DFT results

Q: What does r²SCAN+rVV10 give for a top In atom (originally bonded to 3 O and 3 F) carrying 1 dmae (the surface has 1 F fewer; dmae = 2-dimethylaminoethoxide) on fluorine-terminated bixbyite-type In2O3(111) with a F surface density of 3.4 nm⁻² (surface area of 1.78 nm² per cell)?
A: The In Bader charge is 1.99 e, the total net charge on the ligands (Bader) is -0.52 e, the outward shift of the In atom is -0.08 Å, the shortest bond distance from the In atom to the surface is 2.10 Å and the Nb(In–surface), remaining is 5.